DFT results

Crystal & Space group & System & Theory & Remark & Result \\
\hline
MnAu12Ag3 & P4/mmm & neutral Au vacancy (site 2 of 5), 32-atom cell & PBEsol & - & spin polarisation near the Fermi level -9.64 %; M$_{tot}$ per cell 8.798 μ_B; largest atomic spin magnetic moment 4.166 μ_B \\
NbCo$_{2}$Te$_{3}$ & P2$_{1}$/m & - & LDA & doubtful: differences from other cells or methods may come from unequal k-meshes, smearings or other settings & spin polarisation near the Fermi level -30.23 % \\
FePtCu$_{2}$ & I-4m2 & (100) surface plane, slab thickness = 3.7 Å & HSE06 & doubtful & spin polarisation near the Fermi level -11.35 % \\
Rb$_{2}$LiVBr$_{6}$ & P-3m1 & neutral Li self-interstitial, 30-atom host supercell & r2SCAN & - & spin polarisation near the Fermi level 100 %; M$_{tot}$ per cell 7 μ_B; largest atomic spin magnetic moment 2.222 μ_B \\
Hf$_{2}$MnO$_{3}$ & P-62c & - & HSE06 & doubtful & spin polarisation near the Fermi level 59.41 % \\
CoCu8 & I4/mmm & (001) surface, 3.6 Å film & HSE06 & - & spin polarisation near the Fermi level -4.65 %; largest atomic spin magnetic moment 2.026 μ_B \\
KCeSe$_{4}$ & P4/nbm & (100) surface plane, slab thickness = 12.5 Å & PBEsol & - & spin polarisation near the Fermi level 87.65 %; largest atomic spin magnetic moment 0.780 μ_B \\
Gd$_{2}$Au$_{2}$Sn & P4/mbm & (100) surface plane, slab thickness = 3.9 Å & r2SCAN & - & spin polarisation near the Fermi level 25.84 %; largest atomic spin magnetic moment 6.889 μ_B \\